DFT results

formula & symmetry & system & theory & density of states N(E) averaged over approximately E$_{F}$ ± 0.2 eV [states/eV per atom] \\
\hline
intermetallic V$_{8}$W (100) & I4/mmm & 8.9 Å thin film & GGA-PBEsol & 1.229 \\